Computed values

Co$_4$W$_3$VGe$_4$ in Pm | r²SCAN | average bond length from V to its 11 closest atoms 2.721 Å | average bond length from W to its 11 closest atoms 2.737 Å